First-principles data

Formula, Space group, Method, Result
tetragonal ThOTe (001) surface, P4/nmm, r2SCAN+rVV10, surface energy 0.28 J/m2
zircon-type BiVO4, -, DFT (r2SCAN), total magnetic moment per atom 0.00 Bohr magnetons per atom
orthorhombic Sc4BN5, Ama2, DFT (r2SCAN), formation energy -1.94 eV/atom
MgSiO2(CO3), P1, r2SCAN+rVV10, formation energy -2.42 eV/atom